Computed values

[DFT-PBE] InAlP₂ in P4̄m2, -0.8% (001) biaxial strain: energy relative to the unstrained structure = 1.095 meV atom⁻¹, mean biaxial stress (tension positive) = -0.863 GPa
[PET-OMAD-S (machine-learned potential)] ScInN₂ in Cm, uniaxially strained by -2.4% along [100]: energy relative to the unstrained structure = 5.229 meV atom⁻¹, uniaxial stress (+ tensile, − compressive) = -6.056 GPa
[CHGNet 0.3.0 (machine-learned potential)] Hf₃ZrO₈ in P4̄2m, +0.8% (001) biaxial strain: energy relative to the unstrained structure = 2.206 meV atom⁻¹, mean biaxial stress (tension positive) = 3.835 GPa
[DFT-PBEsol] wurtzite InAs in P63mc, -3% biaxial strain in the (0001) plane, other dimensions held: energy relative to the unstrained structure = 22.96 meV atom⁻¹, mean biaxial stress (tension positive) = -4.624 GPa